{"compound": "ordered Hf0.5Ti0.5O2", "space_group": "P2/c, monoclinic", "system": "+0.5% [001] uniaxial strain", "method": "PBE", "largest Ti–ligand distance in the first coordination shell [Å]": 2.094, "⟨ε_⊥⟩ [%]": -0.138}
{"compound": "O8Ti3W", "space_group": "P2/m, monoclinic", "system": "under 2.5 GPa", "method": "PBEsol", "largest Ti–ligand distance in the first coordination shell [Å]": 1.995, "change in cell volume [%]": -1.029}
{"compound": "ordered Ba0.5Sr0.5TiO3", "space_group": "Imm2, orthorhombic", "system": "+2.4% [100] uniaxial strain", "method": "PBEsol", "largest Ti–ligand distance in the first coordination shell [Å]": 2.142, "⟨ε_⊥⟩ [%]": -0.343}
{"compound": "Ba3O9TaTi2", "space_group": "Cmmm, orthorhombic", "system": "-0.5% [001] uniaxial strain", "method": "PBEsol", "largest Ti–ligand distance in the first coordination shell [Å]": 2.048, "⟨ε_⊥⟩ [%]": 0.129}
{"compound": "C49 Si2Ti", "system": "-1% [010] uniaxial strain", "method": "PBE", "largest Ti–ligand distance in the first coordination shell [Å]": 2.811, "⟨ε_⊥⟩ [%]": 0.164}
{"compound": "Ti2SiGe", "space_group": "Pmmm", "system": "at 5 GPa", "method": "PBEsol", "largest Ti–ligand distance in the first coordination shell [Å]": 2.834, "change in cell volume [%]": -3.541}
{"compound": "ordered Hf0.5Zr0.25Ti0.25O2", "space_group": "Pmm2, orthorhombic", "system": "under 1.5 GPa", "method": "r2SCAN", "largest Ti–ligand distance in the first coordination shell [Å]": 1.965, "change in cell volume [%]": -0.851}
{"compound": "Co2Ni2Si5Ti3", "space_group": "Pmm2, orthorhombic", "system": "+2% (001) biaxial strain", "method": "PBE", "largest Ti–ligand distance in the first coordination shell [Å]": 2.987, "(001) out-of-plane strain [%]": -1.854}